Computed values

1. VCu8 (I4/mmm): GGA-PBEsol (remark: not the ground state) transverse speed of sound in a polycrystal 2.320 km/s, elastic Debye temperature 343.1 K
2. La2FeIr4Sn3 (P-4m2), on the lattice of La2FeIr4Ge3: r²SCAN transverse speed of sound in a polycrystal 1.918 km/s, elastic Debye temperature 244.7 K
3. CaMnF6 (P312): GGA-PBEsol transverse speed of sound in a polycrystal 2.420 km/s, elastic Debye temperature 337.7 K
4. Y2Si2Se7 (C2/m): GGA-PBEsol transverse speed of sound in a polycrystal 1.979 km/s, elastic Debye temperature 218.8 K
5. MgCu2SiS2Se2 (C2): GGA-PBEsol transverse speed of sound in a polycrystal 2.519 km/s, elastic Debye temperature 311.0 K
6. HgBe2Te3 (Imm2): SG4 transverse speed of sound in a polycrystal 2.062 km/s, elastic Debye temperature 232.9 K
7. Pb2SnCdTe4 (R3m), R3m order with 30% unlike pairs: PET-OMAD-S (machine-learned potential) transverse speed of sound in a polycrystal 1.473 km/s, elastic Debye temperature 156.3 K
8. dihafnium silicide (Hf2Si) (P-62m): r²SCAN transverse speed of sound in a polycrystal 2.843 km/s, elastic Debye temperature 352.6 K
9. CaCu2SiSe3Te (Amm2), Cm order with 41% unlike pairs: PET-MAD-S 1.6 (machine-learned potential) transverse speed of sound in a polycrystal 1.931 km/s, elastic Debye temperature 223.2 K
10. ordered TaMn2Ge0.5Si0.5 (P4/mmm): HSE06 (remark: doubtful: it relaxed to a cell whose proportions differ from the given one's by over 8%) transverse speed of sound in a polycrystal 2.546 km/s, elastic Debye temperature 336.3 K
11. Mg4CdSnS6 (P2/m): GGA-PBEsol transverse speed of sound in a polycrystal 3.357 km/s, elastic Debye temperature 416.9 K
12. Al6NAs5 (R3): r²SCAN transverse speed of sound in a polycrystal 3.632 km/s, elastic Debye temperature 442.1 K
13. MgCdZn2O4 (Pm): GGA-PBEsol transverse speed of sound in a polycrystal 2.498 km/s, elastic Debye temperature 358.2 K
14. Ru2VO6 (Cmmm): GGA-PBEsol transverse speed of sound in a polycrystal 3.990 km/s, elastic Debye temperature 618.0 K
15. MgNi2Al (P63/mmc): HSE06 transverse speed of sound in a polycrystal 3.030 km/s, elastic Debye temperature 419.7 K
16. FeAlSn (I4mm), on the lattice of FeAlGe: r²SCAN transverse speed of sound in a polycrystal 3.591 km/s, elastic Debye temperature 509.7 K